Computed values

Compound & Symmetry & Case & Theory & Result \\
\hline
trigonal ordered NbS$_{1.5}$Te$_{0.5}$ & P$\bar{3}$m1 & - & PBE+D3(BJ) & formation enthalpy -0.96 eV/atom \\
orthorhombic Ni$_{2}$AgCuAl$_{2}$ & Amm2 & under biaxial strain of +2.4% in the (001) plane & AM05 & atomic volume 15.5 Å^3/atom \\
trigonal CsTlTiH$_{6}$ & P3m1 & - & PBEsol & Θ$_{D}$ (elastic) 202.3 K \\
monoclinic Ta$_{4}$Ru$_{2}$N$_{3}$ & C2/m & - & r2SCAN & electronic density of states near the Fermi level (within about 0.2 eV) 0.565 states/eV per atom \\